First-principles data

non-crystalline InGaZnO₄, Zn atom (bonded to 5 O at 2.04 to 2.20 Å), quenched sample no. 5, free of defects / DFT (r2SCAN) (remark: such values missed their lab check; a learned potential made the glass) / ⁶⁷Zn quadrupole coupling constant (C_Q): 11.1 MHz / EFG asymmetry parameter η: 0.12